Crystal & System & Theory & Remark & Change in vacuum level on adsorption (after minus before) [eV] \\
\hline
fluorinated monoclinic HfO2(001), with 7.6 bridging F per nm² & intact adsorbed SiMe2(NMe2)2, coverage 0.95 per nm² & r²SCAN on r²SCAN+rVV10 geometries & one of several forms of this termination; the surface is metastable, as it has a lower form & -1.12 \\
hydroxylated α-Al$_{2}$O$_{3}$(0001) surface with 15.3 bridging OH groups per nm² & intact adsorbed SiMe3(OEt), coverage 0.73 × 10¹⁴ cm⁻² & r²SCAN on r²SCAN+rVV10 geometries & - & -0.21 \\